Calculated properties

Calculations on Tm on W's site in 2H-WS2 (P63/mmc) with r2SCAN+rVV10 with HSE06 band edges (remark: further charges may be stable; 4f levels left out) yield a transition level above valence band (0/-1) of 0.12 eV and a transition level below conduction band (0/-1) of 1.46 eV.

With HSE06, we obtain for Al at the Si position in 4H-SiC (2b site (1/3, 2/3, 0.25)) (remark: further charges may be stable) a transition level above valence band (0/-1) of 0.53 eV and a transition level below conduction band (0/-1) of 2.62 eV. In experiments on SiC (4H, P63mc), the defect level above the valence band is 190 meV (for Al, shallow acceptor) and the defect level above the valence band is 220 meV (for Al, acceptor, average level).